(101) surface of α-cristobalite SiO<sub>2</sub> with 4.9 Q³ silanols/nm², band of the Si-O stretch of OH bonded to Si and Ta (mixed with the Si-O stretch of OH bonded to Si; one mode per cell) at the reacting site before the step Ta-O-H* + HfCl4 → Ta-O-HfCl3* + HCl (earlier: TaCl5 binds at O-H and loses Cl as HCl, then H2O replaces the grafted group's Cl with OH, releasing HCl (four times)), in-plane cell area of 1.6 nm² by r2SCAN+rVV10 (remark: not checked against measurements) => out-of-plane IR intensity per cell 55 km/mol